Calculated properties

Crystal & Space group & System & Functional & Remark & Result \\
\hline
Mo$_{3}$Hg & Pm-3n & - & r2SCAN & - & density 12.38 g/cm³; mean distance to the nearest neighbour 2.614 Å; lattice constant a 5.079 Å; mean distance from the Hg site to its 12 nearest neighbours 2.839 Å \\
nitrogen & P-1 & [010] axis strained uniaxially by -1.5% & rev-vdW-DF2 & - & longest distance from N to its first shell of neighbours 1.111 Å; mean transverse strain 0.517 % \\
Rb$_{2}$InGaAs$_{2}$O & Cm & under 4 GPa & WC & - & hole mass (harmonic mean over directions) 0.362 m_e \\
Sr$_{3}$Pb$_{5}$O$_{8}$ & Cm & - & r2SCAN & - & energy of formation -1.88 eV/atom \\
Cd$_{4}$GeSiO$_{8}$ & P2/m & (010) plane strained biaxially by +0.8% & evGW0@r²SCAN & - & theoretical smallest direct gap 2.115 eV \\
Rh$_{3}$Ni$_{7}$ & C2/m & (100) plane strained biaxially by -2% & PBEsol+DMFT & - & largest lasting moment of a d shell in the paramagnet 0.244 μB; largest instantaneous moment of a d shell 1.247 μB; mass enhancement of the quasiparticles 1.712 \\
Mn$_{14}$CrCo & P4/mmm & under 8 GPa & MACE-MPA-0 (machine-learned potential) & - & volume 10.7 Å³/atom \\
MgHg$_{2}$Zn$_{3}$Te$_{6}$ & P3m1 & -3.6% (10-10) biaxial strain, out-of-plane dimension fixed & HSE06 & - & mean electron mass 0.10 m_e \\
CdHgZnSe3 & P3m1 & - & LDA & - & lowest optical phonon at the zone centre (negative if imaginary) 12.98 cm⁻¹ \\
NaIn2Br3 & Immm & Immm order & HSE06 & - & theoretical band gap 2.32 eV \\
AgFe$_{2}$SbTe$_{4}$ & Fmm2 & - & PBEsol+DMFT & not the ground state & theoretical band gap 0.00 eV \\
Ca$_{4}$PbBi$_{2}$O$_{2}$ & Pmm2 & - & HSE06 & - & theoretical band gap 0.97 eV \\
C8H2I4O4 & C2/m & at 4.5 GPa & r2SCAN & - & mean electron mass 0.99 m_e \\
Al5As3Se3 & Pmm2 & at 1.5 GPa & DD-r²SCANH & - & theoretical band gap 2.29 eV \\
MnCo5 & Cmmm & - & PBEsol & - & density of states within about 0.2 eV of the Fermi level 1.506 states/eV per atom; spin polarisation near the Fermi level -4.30 %; largest spin moment on one atom 2.332 μB \\
SrGaSiH & P3m1 & - & PBE0 & without LO-TO splitting & top optical phonon 1157 cm-1 \\
Pb$_{2}$BO$_{3}$Br & P321 & - & HSE06 & - & elastic constant C33 36.10 GPa; elastic constant C44 11.19 GPa; Poisson's ratio (Hill average) 0.298; longitudinal speed of sound in a polycrystal 2.863 km/s; transverse speed of sound in a polycrystal 1.537 km/s; elastic Debye temperature 184.6 K \\
MnRh$_{2}$Ga & I4/mmm & - & PBEsol & - & theoretical band gap 0.00 eV \\
Hf4ZnGaN2 & P-6m2 & +3% uniaxial strain along [11-20], other dimensions held & BEEF-vdW & - & density of states within about 0.2 eV of the Fermi level 0.319 states/eV per atom \\
Cu$_{3}$AgO$_{4}$ & Pmmm & - & HSE06 & doubtful: the average over energy may be far from the value at the Fermi level itself, and can even change the other way & density of states within about 0.4 eV of the Fermi level 0.359 states/eV per atom \\
LiBiOSe & P4/nmm & - & SevenNet-l3i5 (machine-learned potential) & - & energy of formation -1.07 eV/atom \\
ZrTiMoCo & P4mm & - & PBEsol & - & lowest optical phonon at the zone centre (negative if imaginary) 112.2 cm⁻¹ \\
TiNbC & P-3m1 & ordered P-3m1 structure with 25% unlike-atom pairs & r2SCAN & - & volume 13.6 Å³/atom \\
Ti$_{4}$TaAl$_{5}$ & P4/mmm & - & r2SCAN & - & volume 16.2 Å³/atom \\